formula	case	method	remark	initial-state O 1s binding-energy shift (relative to its element's mean in the defect-free film) [eV]	initial-state O 1s binding-energy shift (relative to the same atom without the defect) [eV]
a-InZnO (In:Zn = 1:5)	O atom (bonded to 1 In and 3 Zn; 2.99 Å from the defect) at an O vacancy (charge 0; the missing O was bonded to 1 In and 3 Zn; nearest metals Zn at 1.3 Å, Zn at 1.5 Å, Zn at 2.1 Å, In at 2.6 Å and In at 3.4 Å)	DFT (r2SCAN)	not checked against measurements; a learned potential made the glass; includes a lasting rearrangement of the glass; with the core hole its sign may differ	-0.10	-0.14
melt-quenched amorphous InGaZnO4 (quench rate 270 K/ps)	O atom (bonded to 1 In and 2 Zn; 3.03 Å from the defect) at interstitial H (charge -1; as a hydroxyl; nearest metals In at 2.4 Å, In at 2.6 Å, Zn at 2.6 Å, Zn at 2.8 Å and Ga at 2.9 Å)	DFT (r2SCAN)	not checked against measurements; a learned potential made the glass; it may ionize in a larger cell; metals trap two of the electrons, and in HSE06 such forms are almost never as stable as charge +1; includes a lasting rearrangement of the glass; without the cell's charged background, about 0.2 eV higher per unit of positive charge; with the core hole its sign may differ	-0.34	-0.14